Crystal  Space group  Case  Method  Remark  Result
α-quartz SiO2  P3221  N on O's site next to S on O's site, in its lowest form at each charge  DD-r2SCAN  the supercell may bias an open shell's anisotropy; not checked against measurements  slope of the defect formation energy versus biaxial strain in the (001) plane (tensile positive) for charge state 0 -106 meV/%; dE_f/dε for uniaxial stress ∥ [100] (ε > 0 in tension, q = 0, min. over orientations) -63 meV/%; highest slope of formation energy vs. tensile strain among defect orientations, uniaxial stress along [100], charge 0 -36 meV/%
argutite (GeO2)  -  Fe-on-Ge substitution, ground-state structure at each charge state q  r²SCAN  the supercell may bias an open shell's anisotropy; not checked against measurements  slope of defect formation energy vs. (001) biaxial tensile strain, charge state -1, Fermi level at VBM -84 meV/%; dE_f/dε (uniaxial stress ∥ [100], tensile ε > 0, q = -1, E_F = E_VBM) -22 meV/%